crystal, space group, method, V/N [A^3/atom]
AuBiIn, F-43m, PBEsol, 26.0